Calculated properties

Calculations on orthorhombic CsTiSSe (No. 25) with DFT-PBE yield a mean density of states in a window of roughly ±0.2 eV centred on EF of 0.602 states/eV per atom, a mean Fermi velocity ⟨vF⟩ of 1.352 10⁵ m/s, a degree of spin polarisation around EF of 89.86 % and a largest single-site spin moment (m_max) of 1.145 μ_B.

With DFT (LDA), we obtain for tetragonal potassium tantalum bismuth oxide K2TaBiO6 (No. 123) (remark: doubtful) a mean density of states in a window of roughly ±0.2 eV centred on EF of 0.273 states/eV per atom.